{"formula": "SrCu2O2", "sg": "I4_1/amd", "case": "ε_biax = -1% in the (001) plane", "xc": "rigid-ion Morse (force field)", "remark": "doubtful: it relaxed to a cell whose proportions differ from the given one's by over 8%", "E_strained − E_unstrained [meV/atom]": 0.870, "average in-plane stress (σxx + σyy)/2 (tensile > 0) [GPa]": -1.044}
{"formula": "NaRuBiSbO6", "sg": "R3", "case": "ε_biax = +1.2% in the (0001) plane", "xc": "CHGNet 0.3.0 (machine-learned potential)", "E_strained − E_unstrained [meV/atom]": 1.647, "average in-plane stress (σxx + σyy)/2 (tensile > 0) [GPa]": 1.761}
{"formula": "Zr5TaGe4", "sg": "P4/m", "case": "+2% biaxial strain in the (001) plane, other dimensions held", "xc": "GAM", "E_strained − E_unstrained [meV/atom]": 14.01, "average in-plane stress (σxx + σyy)/2 (tensile > 0) [GPa]": 6.201}
{"formula": "BaCa4Te3Se2", "sg": "Cm", "case": "-1.2% biaxial strain in the (010) plane", "xc": "PET-OMat-S (machine-learned potential)", "E_strained − E_unstrained [meV/atom]": 2.243, "average in-plane stress (σxx + σyy)/2 (tensile > 0) [GPa]": -0.927}
{"formula": "tetragonal silver indium diselenide", "case": "uniaxial [001] strain of +0.8%", "xc": "PBEsol", "E_strained − E_unstrained [meV/atom]": 0.111, "σ (uniaxial, tension positive) [GPa]": 0.193}
{"formula": "NbCu2CoAl2", "sg": "Pmma", "case": "uniaxial [010] strain of -1%", "xc": "PET-MAD-S 1.6 (machine-learned potential)", "E_strained − E_unstrained [meV/atom]": 0.522, "σ (uniaxial, tension positive) [GPa]": -1.348}
{"formula": "AgCo4", "sg": "I4/m", "case": "ε_biax = +3% in the (001) plane", "xc": "PBEsol", "E_strained − E_unstrained [meV/atom]": 9.933, "average in-plane stress (σxx + σyy)/2 (tensile > 0) [GPa]": 3.881}
{"formula": "Sr2GaP2O8F2", "sg": "P2_1/c", "case": "(001) plane strained biaxially by +1.5%, remaining dimensions unchanged", "xc": "PBEsol", "E_strained − E_unstrained [meV/atom]": 3.285, "average in-plane stress (σxx + σyy)/2 (tensile > 0) [GPa]": 2.654}
{"formula": "Hg3Cu7", "sg": "C2/m", "case": "uniaxial [001] strain of -1.5%", "xc": "PET-OMAD-S (machine-learned potential)", "E_strained − E_unstrained [meV/atom]": 1.097, "σ (uniaxial, tension positive) [GPa]": -1.708}
{"formula": "Al6N2P3As", "sg": "P3m1", "case": "-1% biaxial strain in the (0001) plane", "xc": "PET-OMat-S (machine-learned potential)", "E_strained − E_unstrained [meV/atom]": 1.875, "average in-plane stress (σxx + σyy)/2 (tensile > 0) [GPa]": -1.713}
{"formula": "GeSi13", "sg": "Cm", "case": "uniaxial [010] strain of +1.6%", "xc": "Tersoff (force field)", "E_strained − E_unstrained [meV/atom]": 2.234, "σ (uniaxial, tension positive) [GPa]": 2.228}
{"formula": "SnPbMg2Se2Te2", "sg": "P3m1", "case": "ε_biax = -3% in the (0001) plane", "xc": "PET-OMAD-S (machine-learned potential)", "E_strained − E_unstrained [meV/atom]": 11.16, "average in-plane stress (σxx + σyy)/2 (tensile > 0) [GPa]": -1.976}
{"formula": "In3PAsSb", "sg": "Pm", "case": "+2% biaxial strain in the (001) plane, other dimensions held", "xc": "PBEsol", "E_strained − E_unstrained [meV/atom]": 8.820, "average in-plane stress (σxx + σyy)/2 (tensile > 0) [GPa]": 2.323}
{"formula": "Sc8Ru6CoRh", "sg": "Cmmm", "case": "+4.5% [010] uniaxial strain, lateral dimensions fixed", "xc": "PET-OMAD-S (machine-learned potential)", "E_strained − E_unstrained [meV/atom]": 21.93, "σ (uniaxial, tension positive) [GPa]": 9.534}
{"formula": "t-elemental selenium", "case": "[0001]–[1-100] shear strain: +0.75%", "xc": "rev-vdW-DF2", "remark": "doubtful: it relaxed to a cell whose proportions differ from the given one's by over 8%", "E_strained − E_unstrained [meV/atom]": 0.149, "shearing stress (τ) [GPa]": 0.258}
{"formula": "ordered TiFeRhGa0.5Al0.5", "sg": "P-4m2", "case": "[100]–[001] shear strain: +2.25%", "xc": "r2SCAN+rVV10", "E_strained − E_unstrained [meV/atom]": 2.770, "shearing stress (τ) [GPa]": 3.056}
{"formula": "B11 TiAu", "case": "(001) plane strained biaxially by +2%, remaining dimensions unchanged", "xc": "PET-OMat-S (machine-learned potential)", "E_strained − E_unstrained [meV/atom]": 11.71, "average in-plane stress (σxx + σyy)/2 (tensile > 0) [GPa]": 5.259}
{"formula": "Gd2S3-type yttrium(III) oxide", "case": "-3% [010] uniaxial strain, lateral dimensions fixed", "xc": "PET-OMat-S (machine-learned potential)", "E_strained − E_unstrained [meV/atom]": 12.52, "σ (uniaxial, tension positive) [GPa]": -10.58}
{"formula": "ordered Cd0.6Zn0.4Te", "sg": "Cm", "case": "(100) plane strained biaxially by +1.6%, remaining dimensions unchanged", "xc": "PBEsol", "E_strained − E_unstrained [meV/atom]": 4.625, "average in-plane stress (σxx + σyy)/2 (tensile > 0) [GPa]": 1.542}
{"formula": "ordered Cs0.5Rb0.5KPtTe2", "sg": "C2", "case": "ε_biax = +0.5% in the (010) plane", "xc": "PET-OMat-S (machine-learned potential)", "E_strained − E_unstrained [meV/atom]": 0.341, "average in-plane stress (σxx + σyy)/2 (tensile > 0) [GPa]": 0.303}
{"formula": "InGeP", "sg": "P3m1", "case": "ε_biax = +1.5% in the (0001) plane", "xc": "SG4", "E_strained − E_unstrained [meV/atom]": 4.331, "average in-plane stress (σxx + σyy)/2 (tensile > 0) [GPa]": 1.950}
{"formula": "Mn2Co4AlGe", "sg": "P4/mmm", "case": "uniaxial [001] strain of +1.5%", "xc": "PET-OMat-S (machine-learned potential)", "E_strained − E_unstrained [meV/atom]": 1.410, "σ (uniaxial, tension positive) [GPa]": 2.610}
{"formula": "MgAg2MnO4", "sg": "P2/m", "case": "-2.25% biaxial strain in the (001) plane, other dimensions held", "xc": "MACE-MPA-0 (machine-learned potential)", "E_strained − E_unstrained [meV/atom]": 10.15, "average in-plane stress (σxx + σyy)/2 (tensile > 0) [GPa]": -6.136}
{"formula": "TiCr2", "sg": "Fd-3m", "case": "+2.4% uniaxial strain along [111]", "xc": "PBEsol", "E_strained − E_unstrained [meV/atom]": 5.128, "σ (uniaxial, tension positive) [GPa]": 5.444}